First-principles data

r²SCAN ΔSCF on r²SCAN+rVV10 geometries gives a surface Al atom (bonded to 3 N, and to P of the adsorbate; level with the adsorbate-free surface's top heavy atom) beside intact adsorbed PH3 on bare AlN(10-10) (coverage 1.08 per nm²) (remark: its lab check passed, but had no case like this) an Al 2p3/2 CLS relative to the substrate component of 0.39 eV, an Al 2p3/2 XPS shift due to initial-state effects, measured from the substrate's own peak of 0.32 eV and a final-state (screening) contribution to the Al 2p3/2 binding energy shift from the substrate line of 0.07 eV.
r²SCAN ΔSCF on r²SCAN+rVV10 geometries predicts that a surface Al atom (bonded to 6 Ru and 2 Al, and to Cl and Mo of the adsorbate; level with the adsorbate-free surface's top heavy atom) beside reacted MoCl5 (split into Cl4Mo (on Al and Ru) and Cl (on Al and Ru)) on pristine RuAl(110) (coverage 1.00 per nm²) (remark: its lab check passed, but had no case like this; other products may be lower) has an Al 2p3/2 CLS relative to the substrate component of 0.61 eV, an Al 2p3/2 XPS shift due to initial-state effects, measured from the substrate's own peak of 0.81 eV and a final-state (screening) contribution to the Al 2p3/2 binding energy shift from the substrate line of -0.20 eV.
HSE06 ΔSCF on r²SCAN+rVV10 geometries predicts that an Al atom (in C2H6Al; bonded to 2 C, and to 2 O of the surface) of reacted AlMe3 (split into C2H6Al (on Al and O) and CH3 (on Al)) on bare a-Al2O3 (coverage 0.90 per nm²) (remark: its lab check passed, but had no case like this; one small patch, and a learned potential made the glass; other products may be lower) has an Al 2p3/2 CLS relative to the substrate component of 0.03 eV.
r²SCAN ΔSCF on r²SCAN+rVV10 geometries gives an Al atom (in CH3Al; bonded to C, and to 3 O of the surface) of the adsorbed product of the step O-H* + O-AlMe2* → (O)2AlMe* + CH4 (earlier: AlMe3 monomer binds at O-H and loses Me as CH4) on non-crystalline InGaZnO4 carrying 6.9 OH per nm² of surface (coverage 0.86 per nm²) (remark: not checked against measurements; one small patch, and a learned potential made the glass; the surface is metastable, as it has a lower form; the product may have lower forms) an aluminum 2p3/2 core-electron binding energy shift (ΔCEBE) from Al bonded to 3 C in an isolated Al(CH₃)₃ molecule of -1.16 eV, an initial-state part of the Al 2p3/2 shift (relative to Al bonded to 3 C in gaseous AlMe3) of 0.02 eV and a final-state (screening) part of the Al 2p3/2 shift (relative to Al bonded to 3 C in gaseous AlMe3) of -1.18 eV.
PBEsol ΔSCF on r²SCAN+rVV10 geometries gives an Al atom (in AlCl2; bonded to 2 Cl, and to 3 Rh of the surface) of reacted AlCl3 (split into AlCl2 (on Rh) and Cl (on Rh)) on clean Rh(111) (coverage 1.01 per nm²) (remark: not checked against measurements; other products may be lower) a work-function-corrected Al 2p3/2 binding energy shift vs. Al with 3 bonded Cl neighbours in AlCl3 vapour (Φ of the adsorbate-free surface added) of -3.96 eV.
RPBE ΔSCF on r²SCAN+rVV10 geometries predicts that a surface Al atom (bonded to 6 Ni and 3 Al, and to F of the adsorbate; 0.1 Å above the adsorbate-free surface's top heavy atom) beside reacted CF2 (split into CF (on Al and Ni) and F (on Al)) on bare NiAl(110) (coverage 1.08 per nm²) (remark: its lab check passed, but had no case like this; other products may be lower) has an Al 2p3/2 CLS relative to the substrate component of 0.46 eV.
r²SCAN ΔSCF on r²SCAN+rVV10 geometries gives an Al atom (in CH3AlCl; bonded to C and Cl, and to Cl of the surface) of reacted AlMe2Cl (split into CH3AlCl2 (with Cl from the slab, with no bond to the surface) and CH3 (on Si)) on silicon (100) surface in the 2×1 reconstruction with one chlorine atom bonded to each dimer atom (coverage 0.85 per nm²) (remark: not checked against measurements; other products may be lower) an Al 2p3/2 CLS (reference: Al bonded to 2 C and Cl in AlMe2Cl gas) of -0.16 eV, an initial-state part of the Al 2p3/2 shift (relative to Al bonded to 2 C and Cl in gaseous AlMe2Cl) of 1.11 eV and a final-state (screening) part of the Al 2p3/2 shift (relative to Al bonded to 2 C and Cl in gaseous AlMe2Cl) of -1.27 eV.
r²SCAN ΔSCF on r²SCAN+rVV10 geometries predicts that an Al atom (in CH3Al; bonded to C, and to 3 Co of the surface) of reacted AlMe2Cl (split into CH3Al (on Co), CH3 (on Co) and Cl (on Co)) on clean Co(0001) (coverage 1.19 per nm²) (remark: not checked against measurements; other products may be lower) has a chemical shift of the aluminum 2p3/2 binding energy relative to aluminum bound to 2 C and Cl in vapour-phase dimethylaluminium chloride, after adding the work function that the surface has before adsorption of -2.97 eV, an initial-state part of the Al 2p3/2 shift (relative to Al bonded to 2 C and Cl in gaseous AlMe2Cl, after adding the adsorbate-free surface's work function) of 0.59 eV and a final-state (screening) part of the Al 2p3/2 shift (relative to Al bonded to 2 C and Cl in gaseous AlMe2Cl, after adding the adsorbate-free surface's work function) of -3.56 eV.